compound, space group, method, remark, highest optical phonon frequency at Γ [cm⁻¹]
TiCu3, "Pmmn, no. 59", r²SCAN, without LO-TO splitting, 276